| Compound | Space group | Case | measured | Method | Remark | Result |
|---|---|---|---|---|---|---|
| Hf4IrZn3 | Pmmm | neutral missing Hf atom (v_Hf) (next to 6 Hf, 4 Ir and 4 Zn), pure-element reservoirs, 32-atom supercell | - | SCAN+rVV10 | doubtful: it includes the strain energy of another functional's geometry | energy of formation 1.65 eV |
| orthorhombic perovskite NaCoF3 | - | (0 0 1) facet, 10.7 Å thick | - | r²SCAN | not the ground state | total magnetic moment per atom 0.60 μB/atom |
| Ti2ZnSn | P4/mmm | neutral missing Sn atom (v_Sn), periodic cell with 32 atoms | - | r²SCAN | - | mean density of states in a window of roughly ±0.4 eV centred on EF 0.840 states/eV per atom |
| MoSi | P4/nmm | neutral Si-on-Mo antisite, 32-atom cell | - | HISS | - | mean density of states in a window of roughly ±0.4 eV centred on EF 0.270 states/eV per atom |
| Co3Al2Si | P4/mmm | (110) surface, 7.9 Å film | - | PBEsol+DMFT | - | largest lasting magnetic moment of any d shell in the paramagnetic regime 0.321 μB; largest instantaneous d-electron local moment 1.389 μB; quasiparticle mass enhancement 1.487 |
| Pd8AgZn2 | C2/m | (1 0 0) facet, 13.1 Å thick | - | LDA | - | mean density of states in a window of roughly ±0.2 eV centred on EF 0.836 states/eV per atom |
| HgZn2S3 | R3m | (11-20) facet, 5.8 Å thick | - | WC | - | calculated lowest direct bandgap 2.264 eV |
| GdPdTl | P-62m | (10-10) facet, 20.0 Å thick | - | r²SCAN | - | work function φ 3.42 eV |
| GaAl5 | P-6m2 | - | - | LDA | - | mean density of states in a window of roughly ±0.4 eV centred on EF 0.384 states/eV per atom |
| MgIn2S2Te2 | C2 | - | - | WC | doubtful | harmonic average of the effective mass of holes over crystal directions 0.402 m0 |
| AgCu | P4/nmm | (1 0 0) facet, 4.3 Å thick | - | HSE06 | - | mean density of states in a window of roughly ±0.2 eV centred on EF 0.246 states/eV per atom |
| monoclinic As2Se3 | - | Ga substitutional on As (Ga_As) (site 1 of 2), on 1 of 16 sublattice sites | undoped As2Se3 (P21/c): band gap = 1.8 eV | HSE06+D3(BJ) | - | calculated largest gap near EF 1.913 eV; calculated electronic gap between occupied and empty levels 1.913 eV |